DFT results

Formula  Space group  Functional  Result
Pd3S  I-4  DFT-r2SCAN  mean Bader basin volume (Pd) 15.4 Å³; mean Bader basin volume (S) 13.8 Å³
RuAlSi  P-1  DFT-r2SCAN  mean Bader basin volume (Ru) 20.4 Å³; mean Bader basin volume (Al) 5.3 Å³; mean Bader basin volume (Si) 13.8 Å³
CsCmW2O8  C2/c  DFT-r2SCAN  mean Bader basin volume (Cs) 29.1 Å³; mean Bader basin volume (Cm) 17.0 Å³; mean Bader basin volume (W) 9.2 Å³; mean Bader basin volume (O) 13.3 Å³
ZrGeF6  Fm-3m  DFT-r2SCAN  mean Bader basin volume (Zr) 9.9 Å³; mean Bader basin volume (Ge) 14.5 Å³; mean Bader basin volume (F) 17.3 Å³
Sc4Ag3  I4/mmm  DFT-r2SCAN  mean Bader basin volume (Sc) 15.5 Å³; mean Bader basin volume (Ag) 26.9 Å³
FePd12Cu3  P4/mmm  DFT-r2SCAN  mean Bader basin volume (Fe) 10.5 Å³; mean Bader basin volume (Pd) 15.3 Å³; mean Bader basin volume (Cu) 11.2 Å³
C3H9Cl3GaSb  Pnma  r2SCAN+rVV10  mean Bader basin volume (Ga) 12.7 Å³; mean Bader basin volume (Sb) 22.5 Å³; mean Bader basin volume (C) 13.8 Å³; mean Bader basin volume (H) 6.6 Å³; mean Bader basin volume (Cl) 33.5 Å³
Mg2NiCr3S8  R-3m  DFT-r2SCAN  mean Bader basin volume (Mg) 6.4 Å³; mean Bader basin volume (Ni) 10.0 Å³; mean Bader basin volume (Cr) 9.7 Å³; mean Bader basin volume (S) 25.8 Å³
In2Sn7  P-31m  DFT-r2SCAN  mean Bader basin volume (In) 25.8 Å³; mean Bader basin volume (Sn) 27.6 Å³
La6PTe5  C2/m  r2SCAN+rVV10  mean Bader basin volume (La) 24.5 Å³; mean Bader basin volume (P) 33.6 Å³; mean Bader basin volume (Te) 42.4 Å³
KMg4As3  R-3m  r2SCAN+rVV10  mean Bader basin volume (K) 21.9 Å³; mean Bader basin volume (Mg) 7.3 Å³; mean Bader basin volume (As) 49.1 Å³
potassium neodymium tetraphosphate (KNdP4O12)  P2_1  DFT-r2SCAN  mean Bader basin volume (K) 20.1 Å³; mean Bader basin volume (Nd) 16.0 Å³; mean Bader basin volume (P) 2.9 Å³; mean Bader basin volume (O) 16.5 Å³
La4NiCu3  Pmm2  DFT-r2SCAN  mean Bader basin volume (La) 26.0 Å³; mean Bader basin volume (Ni) 22.2 Å³; mean Bader basin volume (Cu) 23.0 Å³
CaMg2Pt2  P4/mbm  DFT-r2SCAN  mean Bader basin volume (Ca) 13.6 Å³; mean Bader basin volume (Mg) 5.7 Å³; mean Bader basin volume (Pt) 32.9 Å³
Sr2MgIn8  P4/mmm  DFT-r2SCAN  mean Bader basin volume (Sr) 19.4 Å³; mean Bader basin volume (Mg) 7.1 Å³; mean Bader basin volume (In) 32.5 Å³
C15H12Cl2N2O3  Cc  r2SCAN+rVV10  mean Bader basin volume (C) 9.6 Å³; mean Bader basin volume (H) 5.7 Å³; mean Bader basin volume (O) 15.0 Å³; mean Bader basin volume (N) 12.9 Å³; mean Bader basin volume (Cl) 30.2 Å³
ZnVO3  P-1  r2SCAN+U  mean Bader basin volume (Zn) 9.5 Å³; mean Bader basin volume (V) 6.9 Å³; mean Bader basin volume (O) 11.8 Å³
Sc4PdAu2Zn  R-3m  DFT-r2SCAN  mean Bader basin volume (Sc) 11.2 Å³; mean Bader basin volume (Pd) 25.8 Å³; mean Bader basin volume (Au) 29.2 Å³; mean Bader basin volume (Zn) 21.1 Å³
LiAmF4  I4_1/a  DFT-r2SCAN  mean Bader basin volume (Li) 3.1 Å³; mean Bader basin volume (Am) 16.7 Å³; mean Bader basin volume (F) 14.6 Å³
WRh3Ga2  P4/mmm  DFT-r2SCAN  mean Bader basin volume (W) 14.3 Å³; mean Bader basin volume (Rh) 15.8 Å³; mean Bader basin volume (Ga) 10.7 Å³
Mg5Zn3In3  P1  DFT-r2SCAN  mean Bader basin volume (Mg) 7.5 Å³; mean Bader basin volume (Zn) 30.5 Å³; mean Bader basin volume (In) 32.7 Å³
KNaMoBr6  P-31c  r2SCAN+U+rVV10  mean Bader basin volume (K) 21.6 Å³; mean Bader basin volume (Na) 9.6 Å³; mean Bader basin volume (Mo) 13.8 Å³; mean Bader basin volume (Br) 40.7 Å³
SrMgCo2F8  P2/m  r2SCAN+U  mean Bader basin volume (Sr) 16.2 Å³; mean Bader basin volume (Mg) 4.6 Å³; mean Bader basin volume (Co) 9.9 Å³; mean Bader basin volume (F) 14.5 Å³
LaMg8Zn4  I4/mmm  DFT-r2SCAN  mean Bader basin volume (La) 27.9 Å³; mean Bader basin volume (Mg) 9.9 Å³; mean Bader basin volume (Zn) 37.0 Å³